DFT results

r²SCAN+rVV10 gives a shorted capacitor of tetragonal (P42/nmc) ZrO2 (100) between O-ended IrO2(100) electrodes (8 cation planes thick, clamped to the polar phase's lattice, pseudocubic indices, fourfold axis in the plane along the polar phase's long axis, rutile IrO2 strained to fit the film, single domain, at the wider of its two interfaces) (remark: not checked against measurements; the film reconstructed here) an areal density of contacts from the film's O to the electrode's Ir of 7.5 per nm², a shortest length of contacts from the film's O to the electrode's Ir of 1.96 Å, a mean length of contacts from the film's O to the electrode's Ir of 1.99 Å, an areal density of contacts from the film's Zr to the electrode's O of 10.0 per nm², a shortest length of contacts from the film's Zr to the electrode's O of 2.06 Å and a mean length of contacts from the film's Zr to the electrode's O of 2.29 Å.
r²SCAN+rVV10 gives an Ir(001) top electrode / P4mm PbTiO3(001) / SrO-terminated SrRuO3(001) bottom electrode stack under short-circuit conditions (17 cation planes thick, ending in TiO2, cubic perovskite SrRuO3 and fcc Ir strained to fit the film, abrupt single-domain model, polarized away from the top interface, reached by spontaneous reversal from the opposite polarity, at the interface that the polarization points away from) (remark: not checked against measurements; the film reconstructed here) an areal density of contacts from the film's O to the electrode's Ir of 13.3 per nm², a shortest length of contacts from the film's O to the electrode's Ir of 2.04 Å, a mean length of contacts from the film's O to the electrode's Ir of 2.04 Å, an areal density of contacts from the film's Ti to the electrode's Ir of 26.6 per nm², a shortest length of contacts from the film's Ti to the electrode's Ir of 2.98 Å and a mean length of contacts from the film's Ti to the electrode's Ir of 2.98 Å.